MnSc2Se4 (C2/m) | r2SCAN | rms displacement along one axis at 0 K (Mn) 0.053 Å | rms displacement along one axis at 0 K (Sc) 0.047 Å | rms displacement along one axis at 0 K (Se) 0.042 Å
BaRh2B2 (I4/mmm, tetragonal) | r2SCAN | rms displacement along one axis at 0 K (Ba) 0.039 Å | rms displacement along one axis at 0 K (Rh) 0.033 Å | rms displacement along one axis at 0 K (B) 0.061 Å
PrMgPt (P-62m) | r2SCAN | rms displacement along one axis at 0 K (Pr) 0.038 Å | rms displacement along one axis at 0 K (Mg) 0.059 Å | rms displacement along one axis at 0 K (Pt) 0.036 Å
Ba2MnIrO6 (Fm-3m, cubic) | r²SCAN+U | rms displacement along one axis at 0 K (Ba) 0.036 Å | rms displacement along one axis at 0 K (Mn) 0.044 Å | rms displacement along one axis at 0 K (Ir) 0.026 Å | rms displacement along one axis at 0 K (O) 0.065 Å
ordered Ga0.25Al0.75N (Pm, monoclinic) | r2SCAN | rms displacement along one axis at 0 K (Ga) 0.034 Å | rms displacement along one axis at 0 K (Al) 0.042 Å | rms displacement along one axis at 0 K (N) 0.048 Å
chalcopyrite ZnSiSb2 | r²SCAN+rVV10 | rms displacement along one axis at 0 K (Zn) 0.049 Å | rms displacement along one axis at 0 K (Si) 0.051 Å | rms displacement along one axis at 0 K (Sb) 0.039 Å
Ca3Ga3SbSi2O14 (P321) | r2SCAN | rms displacement along one axis at 0 K (Ca) 0.056 Å | rms displacement along one axis at 0 K (Ga) 0.038 Å | rms displacement along one axis at 0 K (Sb) 0.031 Å | rms displacement along one axis at 0 K (Si) 0.043 Å | rms displacement along one axis at 0 K (O) 0.060 Å
NZP-type CdZr4(PO4)6 | r2SCAN | rms displacement along one axis at 0 K (Cd) 0.045 Å | rms displacement along one axis at 0 K (Zr) 0.034 Å | rms displacement along one axis at 0 K (P) 0.040 Å | rms displacement along one axis at 0 K (O) 0.063 Å